Simulation summary

According to r²SCAN, SrLu2HfO6 [R-3] has a directionally averaged hole effective mass (harmonic mean) of 3.257 m₀, a modulus of rigidity (Hill average) of 66.02 GPa, a VRH Young's modulus of 168.6 GPa, an elastic modulus C11 of 252.3 GPa and an elastic modulus C12 of 106.1 GPa.
At the PBEsol level, GaSeF [P6_3mc] shows a directionally averaged hole effective mass (harmonic mean) of 0.087 m₀.
At the r²SCAN level, KNaCdSnS4 [I-4] (+0.75% shear strain between [100] and [001]) shows a directionally averaged hole effective mass (harmonic mean) of 0.963 m₀, an elastic strain energy of 0.070 meV/atom and a τ_shear of 0.107 GPa.
At the LDA level, AgCN [R3m] (-1% isotropic strain within the (11-20) plane) (remark: doubtful: it relaxed to a cell whose proportions differ from the given one's by over 8%) shows a directionally averaged hole effective mass (harmonic mean) of 1.140 m₀, an elastic strain energy of 3.071 meV/atom and an average in-plane stress (tensile positive) of -3.022 GPa.
According to LDA, ScInO3 [P63/mmc] (remark: doubtful) has a directionally averaged hole effective mass (harmonic mean) of 0.696 m₀.
According to mBEEF, ordered MgSe0.5S0.5 [P-4m2] (-1% uniaxial deformation along [100]) (remark: doubtful) has a directionally averaged hole effective mass (harmonic mean) of 0.742 m₀.
According to AM05, Rb2SI4 [I4/mmm] (at the lattice parameters of Rb2SBr4) has a directionally averaged hole effective mass (harmonic mean) of 0.565 m₀.
At the PBEsol level, HgAl4As4S [R3m] (on the lattice of HgGa4As4S) shows a directionally averaged hole effective mass (harmonic mean) of 0.222 m₀.
According to PBEsol, Be2BO3H [R-3c] (+3% isotropic strain within the (0001) plane) has a directionally averaged hole effective mass (harmonic mean) of 1.493 m₀ and an average in-plane stress (tensile positive) of 11.19 GPa.
According to PBEsol, NaRhS2 [R-3m] has a directionally averaged hole effective mass (harmonic mean) of 1.346 m₀, a modulus of rigidity (Hill average) of 36.10 GPa, a VRH Young's modulus of 92.82 GPa, an elastic modulus C11 of 164.2 GPa and an elastic modulus C12 of 55.89 GPa.
At the v2-sregTM level, Sn3PtS3Se5 [P3m1] shows a directionally averaged hole effective mass (harmonic mean) of 1.203 m₀.
At the rev-vdW-DF2 level, SeO2 [P2_12_12_1] ([100]–[001] shear strain: +1.2%) shows a directionally averaged hole effective mass (harmonic mean) of 3.997 m₀, an elastic strain energy of 0.120 meV/atom and a τ_shear of 0.206 GPa.
At the r²SCAN level, SrNb2O6 [Pmma] shows a directionally averaged hole effective mass (harmonic mean) of 2.155 m₀ and a median optical excitation energy of 6.533 eV.
At the WC level, BiSbO4 [I4_1/amd] shows a directionally averaged hole effective mass (harmonic mean) of 0.693 m₀.
According to v2-sregTM, C3H12AlN [R3m] (remark: doubtful) has a directionally averaged hole effective mass (harmonic mean) of 3.585 m₀.
According to MGGAC, HfSnS4 [P-3m1] has a directionally averaged hole effective mass (harmonic mean) of 1.214 m₀.
According to PBEsol, InSiO3 [P-31m] has a directionally averaged hole effective mass (harmonic mean) of 0.973 m₀.
According to PBEsol+D3(BJ), α-CF4 [C2/c] (remark: doubtful) has a directionally averaged hole effective mass (harmonic mean) of 7.916 m₀.
At the BLYP level, Ga7P3As4 [R3m] shows a directionally averaged hole effective mass (harmonic mean) of 0.145 m₀.
At the r2SCAN+D3(BJ) level, C17H22B10 [P-1] (P = 0.5 GPa) (remark: doubtful: the cell isn't fully relaxed) shows a directionally averaged hole effective mass (harmonic mean) of 4.213 m₀.
According to TASK, Ca3SiN3 [R-3] has a directionally averaged hole effective mass (harmonic mean) of 1.115 m₀.
According to BEEF-vdW, KHgPS4 [I-4] has a directionally averaged hole effective mass (harmonic mean) of 3.332 m₀.
At the OFR2 level, Cs2CrF4 [I4/mmm] (remark: not the ground state; doubtful) shows a directionally averaged hole effective mass (harmonic mean) of 3.573 m₀.
At the r²SCAN level, LaAlSe3 [R-3c] shows a directionally averaged hole effective mass (harmonic mean) of 0.358 m₀.